* bare Mo(110), surface Mo atom (bonded to 10 Mo, and to 2 F of the adsorbate; 0.1 Å above the adsorbate-free surface's top heavy atom) beside reacted F2 (split into 2 × F (on Mo)), coverage 0.89 per nm²: r2SCAN+rVV10 (remark: other products may be lower) smallest bonded Mo–Mo distance 2.63 Å, max. Mo-Mo bond distance 3.22 Å, d_min(Mo_surf–F_ads) 2.12 Å, longest Mo–F bond length to the adsorbate 2.30 Å